Computed values

Cd1 Ge1 Li2 O4 in Pmn2$_1$, Bi replacing Ge (Bi$_{Ge}$), site fraction 1/4 by r2SCAN meta-GGA -> calculated widest gap near the Fermi level 1.234 eV, calculated gap between filled and empty levels 0.332 eV
LaYSiO5 in Pc, Sb substituting for Si (site 1 of 2), 1 in 4 by HSE06 hybrid DFT -> calculated widest gap near the Fermi level 2.069 eV, calculated gap between filled and empty levels 1.754 eV, net spin moment of the cell 1 μB, largest spin moment on one atom 0.216 μB